## aqueous cleavage of the Si-Si bond of SiF-Si at a corner of a ten-atom cage cut from silicon and capped with H, as on a (111) face (a cluster model of silicon) by acid hydrolysis with H3O⁺, 3 further explicit waters, etchant at 1 mol/L, associative path
ωB97M-V/C-PCM//B3LYP-D4 results
remark: this method missed its lab check; rough, as its top isn't a saddle; a lower path may exist; probably too high, as the hydronium must stay beside the bond
Gibbs energy of activation at 25 °C taken as the largest increase from the reactants or any preceding minimum: 193.2 kJ mol⁻¹
decadic logarithm of the Eyring–Polanyi rate per bond in s⁻¹ at 25 °C with etchant at 1 mol dm⁻³: -21.1